Computed values

orthorhombic vanadium monosulfide in Cmcm, constrained to the VSe lattice; GGA-PBE; highest spin moment of any atom: 2.230 μ_B